Simulation summary

Within B3LYP-D4/C-PCM with 12 explicit outer waters, the [Zr(CH3O3S)(OH)3(H2O)2] species in an aqueous medium (octahedral, singlet, ligand bound by 1 sulfuryl O; ligand, in any protonation state: methanesulfonate) is found to have a mean bond length from Zr to the ligand's sulfuryl O of 2.231 Å, a mean bond length from Zr to hydroxide of 1.999 Å, a mean bond length from Zr to water of 2.309 Å, a number of hydrogen bonds donated to the outer waters of 5 and a number of hydrogen bonds accepted from the outer waters of 5.